Computed values

gaseous Si2Br6, name: hexabromodisilane / ωB97M-V//ωB97X-D3(BJ) / Br 4p component of the MO emptied upon vertical ionization 74 % / Si 3p component of the MO emptied upon vertical ionization 16 % / Si 3s component of the MO emptied upon vertical ionization 6 % / fraction of the vertically ionized orbital outside the occupied free-atom shells 5 % / √⟨r²⟩ of the orbital emptied upon vertical ionization 2.6 Å
(111) facet of CaF2, reaction Ca* + F* + CH4(g) → Ca(CH3)* + HF(g) at a top Ca atom (originally bonded to 7 F), 1.52 nm² cell / rev-vdW-DF2//r2SCAN+rVV10 (remark: not checked against measurements) / reaction energy of ligand uptake 3.15 eV
isolated Ga⁰–As⁰ atom pair, lowest electronic state found, relative to the separate atoms / scalar-relativistic PBE0 (remark: not checked against measurements) / interaction energy ΔE_int at 1.2 Å 40.18 eV / interaction energy ΔE_int at 1.3 Å 25.29 eV / interaction energy ΔE_int at 1.4 Å 15.66 eV / interaction energy ΔE_int at 1.5 Å 9.349 eV / interaction energy ΔE_int at 1.6 Å 5.216 eV / interaction energy ΔE_int at 1.8 Å 0.879 eV
clean C54-TiSi2(001) slab, surface Ti atom (bonded to H and 8 Si; 0.1 Å below the adsorbate-free surface's top heavy atom) beside reacted HCl (split into Cl (on Ti) and H (on Si and Ti)), coverage 0.64 per nm² / PBEsol ΔSCF on r2SCAN+rVV10 geometries (remark: its lab check passed, but had no case like this; the thin slab distorts; the surface is metastable, as it has a lower form; includes a rearrangement of the slab; its calibration, in a metal, may not carry over; other products may be lower) / Ti 2p3/2 BE (vs. EF, one-point calibration to experiment) 453.81 eV